DFT results

Ga2TaNbN4 (space group P-6m2)
functional: PET-OMat-S (machine-learned potential)
Voigt–Reuss–Hill shear modulus: 168.8 GPa
VRH Young's modulus: 417.1 GPa
stiffness matrix element C11: 518.5 GPa
stiffness matrix element C12: 159.0 GPa
stiffness matrix element C13: 111.7 GPa
stiffness matrix element C33: 566.0 GPa